Calculated properties

formula; space group; functional; result; experimental value
Al2SeS2; I41md; the RPA on formation and cohesion (on r2SCAN's orbitals); "cohesive energy by the RPA 4.10 eV per atom; formation energy by the RPA -1.25 eV per atom"; -
Ir2Ge3; R-3c, no. 167; the RPA on formation and cohesion (on r2SCAN's orbitals); "cohesive energy by the RPA 5.39 eV per atom; formation energy by the RPA -0.18 eV per atom"; -
Ir2Y2Ge; C2/c, no. 15; the RPA on formation and cohesion (on r2SCAN's orbitals); "cohesive energy by the RPA 6.32 eV per atom; formation energy by the RPA -0.94 eV per atom"; -
Mg3Al2Se6; R3; the RPA on formation and cohesion (on r2SCAN's orbitals); "cohesive energy by the RPA 3.55 eV per atom; formation energy by the RPA -1.30 eV per atom"; -
ZnHf2C; Cmcm, no. 63; the RPA on formation and cohesion (on r2SCAN's orbitals); "cohesive energy by the RPA 5.86 eV per atom; formation energy by the RPA -0.634 eV per atom"; -
D019 Fe3Ga; P63/mmc; the RPA on formation and cohesion (on r2SCAN's orbitals); "cohesive energy by the RPA 4.00 eV per atom; formation energy by the RPA -0.156 eV per atom"; -
Ni3Cu; I4/mmm; the RPA on formation and cohesion (on r2SCAN's orbitals); "cohesive energy by the RPA 4.01 eV per atom; formation energy by the RPA -0.003 eV per atom"; -
PtTi3N; Pm-3m, no. 221; the RPA on formation and cohesion (on r2SCAN's orbitals); cohesive energy by the RPA 6.05 eV per atom; -
ZnCo2Zr2; Immm, no. 71; the RPA on formation and cohesion (on r2SCAN's orbitals); cohesive energy by the RPA 4.58 eV per atom; -
Cu2Nb; P6/mmm, no. 191; the RPA on formation and cohesion (on r2SCAN's orbitals); "cohesive energy by the RPA 4.51 eV per atom; formation energy by the RPA -0.02 eV per atom"; -
MgCaBaAs2; Cmc2_1, no. 36; the RPA on formation and cohesion (on r2SCAN's orbitals); "cohesive energy by the RPA 3.33 eV per atom; formation energy by the RPA -1.26 eV per atom"; -
ZnPbF6; R-3, no. 148; the RPA on formation and cohesion (on r2SCAN's orbitals); "cohesive energy by the RPA 3.21 eV per atom; formation energy by the RPA -2.16 eV per atom"; -
Pd4Y3As4; Immm, no. 71; the RPA on formation and cohesion (on r2SCAN's orbitals); cohesive energy by the RPA 4.62 eV per atom; -
Nb7S8; P3m1, no. 156; the RPA on formation and cohesion (on r2SCAN's orbitals); "cohesive energy by the RPA 5.86 eV per atom; formation energy by the RPA -1.15 eV per atom"; -
Al2BaO4; P6_322, no. 182; the RPA on formation and cohesion (on r2SCAN's orbitals); "cohesive energy by the RPA 5.97 eV per atom; formation energy by the RPA -3.39 eV per atom"; Al2BaO4 (P63): formation enthalpy -2326 kJ/mol
Al12Ru; Im-3, no. 204; the RPA on formation and cohesion (on r2SCAN's orbitals); "cohesive energy by the RPA 3.67 eV per atom; formation energy by the RPA -0.194 eV per atom"; -